Calculated properties

* fluorite-type PtSn2: HSE06 enthalpy of formation -0.53 eV atom⁻¹
* KTlTeSe4 in Cm, (001) in-plane biaxial strain of +0.8%: r2SCAN theoretical energy gap 0.95 eV